1. amorphous oxide of In and Zn in the atomic ratio 1:2, Zn atom (bonded to 4 O at 2.03 to 2.06 Å), defect-free, quenched sample 7: LAK on r2SCAN geometries (remark: such values missed their lab check; a learned potential made the glass) ⁶⁷Zn quadrupole coupling constant (C_Q) 31.6 MHz
2. amorphous phase of Si$_{4}$O$_{5}$N$_{2}$, reaction Si-O + H2 → Si-H + H-O of one molecule with one Si-O bond, at one 1.62 Å bond picked as typical, with the attacked Si bonded to 3 O and 1 N, and the leaving O to 2 Si at an angle of 124° to the bond, with the molecule beside it, before it reacts: r2SCAN+rVV10 (remark: a learned potential made the glass) Bader charge on the attacked Si atom 3.23 e, atoms-in-molecules (AIM) net charge of the leaving oxygen -1.63 e, Bader charge q of the attacking H from the incoming molecule 0.03 e, atoms-in-molecules (AIM) net charge of the transferred hydrogen -0.04 e
3. the aqueous cleavage of the Ge-O bond of Ge(OH)3-OSiH3 (a cluster model of SiGe's oxide) by HF, 4 further explicit waters, etchant at 1 mol/L, associative path: B3LYP-D4/C-PCM (remark: this method missed its lab check) increase in Gibbs energy at 25 °C across the pair of points setting the barrier in ωB97M-V 35.1 kJ mol⁻¹
4. F on O's site in amorphous InGaZnO4 of low density (4.75 g/cm³): DD-PBE0 (remark: a learned potential made the glass; not checked against measurements; a lower hop is often missed; one hop doesn't show how mobile it is) SD of the lowest hop barrier over sites, F hopping at charge +1 0.48 eV
5. bare (-111) surface of monoclinic HfO$_{2}$, I atom (in I3Ti; bonded to Ti, and to 2 Hf of the surface) of reacted TiI4 (split into I3Ti (on Hf and O) and I (on Hf)), coverage 0.76 per nm²: PBEsol ΔSCF on r2SCAN+rVV10 geometries (remark: its lab check passed, but had no case like this; other products may be lower) I 3d5/2 core ionization energy (relative to the vacuum level of the surface with no adsorbate, calibrated using one experimental peak) 624.82 eV
6. amorphous oxide of In and Ga in the atomic ratio 1:2, H atom (neighbours Ga at 1.70 Å (which has 5 O), Ga at 1.76 Å (4 O); nearest O at 2.37 and 2.40 Å) at an O vacancy holding one H (charge 0; as H on metal; the missing O was bonded to 4 Ga; nearest metals Ga at 1.7 Å, Ga at 2.0 Å, Ga at 2.1 Å, Ga at 2.1 Å and Ga at 3.3 Å): HSE06 on r2SCAN geometries (remark: not checked against measurements; a learned potential made the glass; this form is never the stable one in HSE06) isotropic ¹H HFCC 8.5 MHz, weakest principal hyperfine coupling to the hydrogen-1 nucleus 7.0 MHz, ¹H hyperfine coupling tensor principal component (intermediate in magnitude) 7.6 MHz, ¹H hyperfine coupling tensor principal component (largest in magnitude) 10.8 MHz
7. gaseous VO(SiHCl2)Cl2: ωB97X-D3(BJ) (remark: a species has a lower, rearranged form) dipole moment 0.70 D
8. wurtzite AlN (P63mc), C on N's site next to C on N's site, charge 0, atom: Al with 2 N at 1.85 Å and 2 C at 1.94 to 1.97 Å, 1.9 Å from the defect: r2SCAN ΔSCF (remark: such values missed their lab check, which had only other elements) Al 2p core-level shift relative to the perfect crystal -0.56 eV, initial-state contribution to the Al 2p core-level shift relative to the perfect crystal -0.24 eV, core-hole screening component of the aluminum 2p XPS chemical shift vs. the defect-free crystal -0.32 eV
9. amorphous La2Si2O7, reaction Si-O + HF → Si-F + H-O of one molecule with one Si-O bond, at one 1.61 Å bond picked for a low transition state, with the attacked Si bonded to 4 O, and the leaving O to 1 Si and 2 La at angles of 121° and 125° to the bond, before the molecule comes: r2SCAN+rVV10 (remark: a learned potential made the glass) Bader charge on the attacked Si atom 3.21 e, atoms-in-molecules (AIM) net charge of the leaving oxygen -1.55 e
10. isolated Ti(ads) on biaxially strained Pt(111) (ε = −3%, compressive): DFT-PBEsol (remark: not checked against measurements) adatom migration barrier for hopping in the most favourable direction 0.196 eV
11. LiF(100), ligand transfer F* + SiF2Cl2 → Cl* + SiF3Cl, which hands Cl to a top Li atom (originally bonded to 5 F), 1.18 nm² cell: HSE06-D3(BJ)//r2SCAN+rVV10 (remark: r2SCAN+rVV10 missed its lab check on barriers; a lower path may exist) intrinsic activation energy (relative to the adsorbed reactant) 0.71 eV, apparent activation barrier relative to the separated reactants 0.16 eV, reverse barrier from the adsorbed products 0.93 eV, maximum energy climb along the path through desorption, from any state to a later one 0.71 eV
12. amorphous InGaZnO_x (In/Ga/Zn molar ratio 2/3/1), O atom (bonded to 2 In, 1 Ga and 1 Zn at 1.93 to 2.19 Å), defect-free, quenched sample 3: r2SCAN with semicore states (remark: such values missed their lab check; a learned potential made the glass) ¹⁷O quadrupolar coupling constant C_Q -2.63 MHz
13. (0001)-oriented wurtzite AlN between short-circuited titanium-terminated TiN(111) electrodes, 8 cation planes thick, rock-salt TiN strained to fit the film, abrupt single-domain model, with 1/3 N added for each outermost cation at its top interface, polarized away from the top interface, at the interface that the polarization points toward: r2SCAN+rVV10 (remark: not checked against measurements; the film reconstructed here) 2D density of Al(film)···Ti(electrode) close contacts 36.0 per nm², shortest distance from a film aluminum atom to an electrode titanium atom 2.89 angstrom, mean interfacial bond length between film Al and electrode Ti 2.89 angstrom
14. the gas-phase dissociation HfCp(OH)2 → Hf(OH)2 + Cp: CCSD(T)//ωB97X-D3(BJ) (remark: not checked against measurements) bond dissociation energy D_0 4.12 eV
15. adsorbed layer of CH$_{2}$CHCH$_{2}$ on Al-terminated Ni$_{2}$Al$_{3}$(10-11), 1.21 nm² cell: rev-vdW-DF2 work function at a coverage of 0.8 per nm² 4.09 eV, mean Bader charge per adsorbate at 0.8 per nm² -1.88 e, work function at a coverage of 1.7 per nm² 3.90 eV, mean Bader charge per adsorbate at 1.7 per nm² -1.37 e, work function at a coverage of 2.5 per nm² 3.77 eV, mean Bader charge per adsorbate at 2.5 per nm² -1.20 e
16. P substituting for one Si atom at a depth of 5.0 Å in Si/Ti-terminated TiSi(210), axes b < c < a: BEEF-vdW on rescaled rev-vdW-DF2 geometries (remark: the same calculation in rev-vdW-DF2 missed its lab check on pure metals) substitution energy of P for Si (P referenced to gas-phase PH$_{3}$ minus 3/2 H$_{2}$, Si to solid Si) -0.62 eV